When MgIn2SnP4 [I-4, No. 82] (gap: G0W0, wavelength: 589, thickness: 500) is calculated with r²SCAN+rVV10 with independent particles and G0W0's gap, at long wavelengths, the zero-frequency IPA refractive index n(0) is 2.91 and the IPA birefringence Δn(0) in the static limit is 0.005.
When CuHgSi3As5 [P1, No. 1] (gap: HSE06, wavelength: 589, thickness: 500) is calculated with r²SCAN with independent particles and HSE06's gap, at long wavelengths, the zero-frequency IPA refractive index n(0) is 3.76 and the IPA birefringence Δn(0) in the static limit is 0.222.
We ran r²SCAN+rVV10 with independent particles and HSE06's gap, at long wavelengths on Li2Br3O2(ClO2) [P1, No. 1] (gap: HSE06, wavelength: 589, thickness: 500) and found that its zero-frequency IPA refractive index n(0) is 1.85 and its IPA birefringence Δn(0) in the static limit is 0.665.
When Cs2LiAlCl6 [Fm-3m] (gap: HSE06, wavelength: 589, thickness: 500) is calculated with r²SCAN+rVV10 with independent particles and HSE06's gap, at long wavelengths, the zero-frequency IPA refractive index n(0) is 1.75 and the IPA birefringence Δn(0) in the static limit is 0.000.